Calculated properties

At the r²SCAN level, aluminum-site carbon in wurtzite aluminum nitride (space group P6₃mc, #186) (in the q = +1 charge state) shows an on-site force constant of C (softest direction) of 21.5 eV/Å², an on-site force constant of C (intermediate direction) of 21.5 eV/Å² and an on-site force constant of C (stiffest direction) of 23.4 eV/Å².
At the r²SCAN+rVV10 level, a single tungsten adatom on tungsten (110) with tantalum on a quarter of the top-layer lattice sites (remark: the added element's arrangement is assumed) shows a distance to the nearest W atom (at its lowest site) of 2.46 Å, a height above the clean surface's outermost atom (at its lowest site) of 1.74 Å, a Bader charge (at its lowest site) of -0.28 e and a magnitude of its Hirshfeld spin moment (at its lowest site) of 0.00 μB.